Within r2SCAN ΔSCF on r2SCAN+rVV10 geometries, a surface Co atom (bonded to H and 9 Co; level with the adsorbate-free surface's top heavy atom; one of 2 alike) beside the adsorbed product of the step H2O → OH* + H* (H2O dissociates at a bond to H) on bare Co(0001) (coverage 1.19 per nm²) (remark: the product may have lower forms; about the mean of a spin-split line) is found to have a Co 2p3/2 CLS relative to the substrate component of -0.08 eV, an initial-state term of ΔE_B(Co 2p3/2) relative to the substrate line of -0.11 eV and a screening component of the substrate-referenced cobalt 2p3/2 binding-energy shift of 0.03 eV.